Calculated properties

Compound  Symmetry  Case  Functional  Remark  Result
butanal adsorbed on amorphous SiO2 with 4.1 Si-CH3 per nm²  -  coverage 0.69 per nm², intact  r2SCAN+rVV10  one small patch, and a learned potential made the glass; at best metastable, as a reacted form is lower in r2SCAN+rVV10  shortest nonbonded distance from H of the adsorbed species to O of the substrate surface 2.38 Å
H_i at the Al3Sc(111)/TiN(111) CSL interface (N-terminated TiN)  -  most stable interstitial site, one solute atom per 0.87 nm², matched at 1:4 surface cells, rotated by 0°, TiN strained by -3.4% and -3.4%  r²SCAN  not checked against measurements; an idealized interface, with no sites tried inside the TiN  ΔE_seg (bulk interstitial reference in Al3Sc, negative = segregation favored) -0.90 eV
β-Si3N4  P63/m  Re on Si's site, net spin 0 μB at charge -1 and 1 μB at charge -2, in a metastable form at charge -1  HISS + one-dimensional multiphonon theory with HSE06 coupling  one charge is never the lowest (negative U); other routes probably dominate; such values missed their lab check badly, and real capture can be far faster  direct non-radiative multiphonon capture cross-section for holes at room temperature, defect initially in charge state -2 2.4e-22 cm²
chlorine–calcium neutral-atom pair in isolation  -  lowest state found, referenced to the free atoms  scalar-relativistic Hartree-Fock  not checked against measurements  V(r = 0.15 Å) 11754.2 eV; V(r = 0.2 Å) 6752.2 eV; V(r = 0.25 Å) 4324.4 eV; V(r = 0.3 Å) 2949.6 eV; V(r = 0.35 Å) 2025.4 eV; V(r = 0.4 Å) 1437.0 eV
Au/α-Al2O3(0001) (single adatom, clean surface)  -  -  r2SCAN+rVV10  -  nearest-neighbor O distance at the saddle point of the minimum-barrier hop 2.28 Å; adatom z coordinate at the saddle point of the easiest hop, with the clean surface's topmost atom at z = 0 2.01 Å; Bader charge at the saddle point for the most favorable hop -0.14 e; Hirshfeld spin moment (absolute value) of the diffusing adatom at the top of the lowest hopping barrier 0.75 Bohr magnetons
gas-phase reaction MgCl(NH2) → MgCl + NH2  -  -  CCSD(T)//PBE0-D3(BJ)  not checked against measurements  ΔH_diss(298 K) of the bond 347.6 kJ mol⁻¹
Ru(PH3)⁺(g) → Ru(g) + PH3⁺(g)  -  -  ωB97M-V//ωB97X-D3(BJ)  not checked against measurements; an atom's spin-orbit lowering may be too small  ΔE of dissociation at 0 K 4.85 eV
Ru at the Σ3 (112)[1-10] symmetric tilt grain boundary (coherent twin) in bcc Mo  -  substituting for Mo, 1.37 solute atoms per nm²  PBEsol + Landauer transport  the same calculation in r2SCAN missed its lab check on pure metals' clean boundaries; may not be converged  solute-induced increase in specific grain boundary resistance -0.001 fΩ m²; specific resistance 0.648 fΩ m²; mean probability of electron backscattering at the interface 44.6 %; ballistic Landauer conductance per unit area 0.6877 ×10¹⁵ S/m²
wurtzite GaN  -  Mo-on-Ga substitution (MoGa), ground-state structure at each charge state q  DD-r2SCAN  not checked against measurements  lowest of the three principal elastic dipole components, charge +1, Fermi level pinned to the VBM (positive = lattice dilation) 2.3 eV; intermediate principal value of the force dipole tensor (elastic dipole, positive for dilation of the crystal) in the +1 charge state, E_F at the valence band top 8.4 eV; highest principal component of the elastic dipole tensor, P_max (charge state +1, Fermi level at the valence band maximum, positive for expansion of the host) 8.4 eV
H_i near the interface of Si0.75Ge0.25 pseudomorphically grown on Si(001)  -  8.3 Å into the Si0.75Ge0.25 from interface 1, bonded to 2 Si at charge +1, bonded to 1 Si at charge -1, Fermi level at the VBM of Si0.75Ge0.25, against H2 molecules  HSE06  one site in one model; not checked against measurements  ΔH_f (q = +1) 1.10 eV; ΔH_f (q = 0) 1.81 eV; ΔH_f (q = -1) 2.02 eV
gas-phase ion-pair formation e⁻ + SnMe3(tBu) → SnMe3⁻ + tBu⁺ + e⁻  -  -  B2GP-PLYP-D3(BJ)//ωB97X-D3(BJ)  not checked against measurements  thermodynamic threshold energy at 0 K 7.76 eV
single Cr atom on suspended single-layer 1T-SnS2 with one V_S in the top face  -  at its most stable site  r2SCAN+rVV10  a lower state that displaces an atom of the sheet isn't counted  z − z_mid, with z_mid the mid-plane of the sheet -1.09 Å; Bader partial charge of chromium 1.02 e; Hirshfeld magnetic moment of Cr 2.30 Bohr magnetons; spin moment of the whole cell (N↑ − N↓) 2 Bohr magnetons; shortest Cr–S distance d_min 2.29 Å; shortest Cr–Sn distance d_min 2.60 Å
the gas-phase reaction AlH2(EtCp) → AlH + cyclo[C(CH2CH3)CHCH2CHCH]  -  -  CCSD(T)//PBE0-D3(BJ)  the same calculation in ωB97M-V missed its lab check on main-group barriers; a bond opens before this saddle, over an unknown barrier  single-step activation enthalpy at 298 K 196.3 kJ mol⁻¹
the aqueous cleavage of the Si-N bond of Si(OH)3-NH2 (a cluster model of silicon nitride) by water (helped by acetic acid)  -  3 further explicit waters, etchant at 1 mol/L, associative path  r2SCAN-D4/SMD//B3LYP-D4  this method missed its lab check; the change with temperature is unreliable; ωB97M-V's Si-N barriers are far below those from measured etch rates  lg(k/s⁻¹) per bond from Eyring theory at 80 °C and c(etchant) = 1 mol/L 10.3
Rh adatom on free-standing 1H-phase MoS2 monolayer under 2% biaxial tension with a top-face and a bottom-face S vacancy placed as close as possible  -  -  RPBE on r2SCAN+rVV10 geometries  not checked against measurements; leaving the opening costs more  barrier to cross the sheet from its landing position 1.82 eV
Si dangling bond (backed by two O and one Ge) near the interface of SiO2 on Ge(001)  -  at a depth of 1.1 Å in amorphous SiO2 from interface 2  r²SCAN  one site in one model; one charge is only metastable; a nearby site is lower; a lower state of another sort isn't counted; the same calculation in HSE06 missed its lab check  Fermi energy relative to the Ge VBM at which charge states +1 and 0 are equally stable 1.00 eV; Fermi energy relative to the Ge VBM at which charge states 0 and -1 are equally stable 0.65 eV